Compound & Functional & Remark & Thermodynamic threshold (T = 0 K) [eV] \\
\hline
the gas-phase dissociative ionization e⁻ + In(SiH3) → In⁺ + SiH3 + 2 e⁻ & r2SCAN-D4//ωB97X-D3(BJ) & not checked against measurements & 7.83 \\